At the HSE06 level, a substitutional chlorine impurity at the oxygen site neighboring a substitutional nitrogen impurity at the oxygen site (Cl(O)–N(O)) in alpha-Al₂O₃ (R3̄c) (remark: the host may rearrange around Cl_O–N_O(-2); at or just beyond a band edge in HSE06) shows a transition level above valence band (0/-2) of 8.14 eV and a transition level below conduction band (0/-2) of -0.03 eV.
According to r2SCAN with HSE06 band edges, a vacant germanium site (Va(Ge)) in GeSe₂O₆ (P2₁/c) has a transition level above valence band (+4/+3) of 0.04 eV, a transition level below conduction band (+4/+3) of 5.79 eV, a transition level above valence band (+3/+2) of 0.17 eV, a transition level below conduction band (+3/+2) of 5.66 eV, a transition level above valence band (+2/+1) of 0.82 eV and a transition level below conduction band (+2/+1) of 5.01 eV.
At the r2SCAN level, Cu₃Si (101) (I4/mmm) (top layer Si, then Cu and Cu) shows a work function of 4.89 eV.
According to r2SCAN, Pt₂Fe (131) (Cmcm) (top layer Pt2Fe, then Pt2Fe) has an outer atoms move out from slab middle (Pt) of 0.00 Å and an outer atoms move out from slab middle (Fe) of -0.08 Å.
According to r2SCAN+rVV10, Zr₆Rb₄CCl₁₈ (001) (C2/m) (top layer Rb₂Cl₆, then 3 Zr) has an outer atoms move out from slab middle (Rb) of -0.11 Å.
According to HSE06, a substitutional magnesium impurity at the copper site (Mg(Cu)) in β-CuSCN (P6₃mc) has a transition level above valence band (+1/-1) of 1.43 eV and a transition level below conduction band (+1/-1) of 1.77 eV.
According to r2SCAN+rVV10, the (100) surface of SrHgGeSe4 (Ama2) (ending in half a plane of Sr over Se, from the bulk band edges) has an ionization energy of 4.62 eV.
At the r2SCAN with HSE06 band edges level, N on O's site in La2(SeO3)3 (Pnma) (site 8d at 0.07 0.04 0.85, in the growth that favours it most) (remark: further charges may be stable) shows a formation energy with Fermi level at valence band top (charge +3) of 0.39 eV, a formation energy with Fermi level at valence band top (charge +2) of 0.90 eV, a formation energy with Fermi level at valence band top (charge +1) of 1.93 eV and a formation energy with Fermi level at valence band top (charge -1) of 5.73 eV.